First-principles data

- hydrogen loss from adsorbed CH3CH2CH2CH2 (CH3CH2CH2CH2* → CH3CH2CH2CH* + H*) on the Si/Ti-terminated C54-TiSi2(131) slab with bulk axes a < b < c: harmonic transition-state theory on optB88-vdW//rev-vdW-DF2 (remark: the same calculation in rev-vdW-DF2 missed its lab check on barriers) log10 of the forward rate constant in s⁻¹ (200 °C) 6.0, log10 of the forward rate constant in s⁻¹ (300 °C) 7.3, log10 of the forward rate constant in s⁻¹ (400 °C) 8.2, log10 of the backward rate constant in s⁻¹ (300 °C, per site at unit coverages) 5.9
- surface reaction TiI4* → TiI3* + I* on aluminum-terminated Al3Ti(110) precovered with 3.6 CH3CH(CH2)CH3/nm², simulation cell of 1.4 nm² in the surface plane: harmonic transition-state theory on rev-vdW-DF2 (remark: this method missed its lab check on clean surfaces' barriers; it may split as it lands; may be too fast, as any rise to the separated fragments isn't counted) log10 of the forward rate constant in s⁻¹ (200 °C) 2.1, log10 of the forward rate constant in s⁻¹ (300 °C) 4.0, log10 of the forward rate constant in s⁻¹ (400 °C) 5.2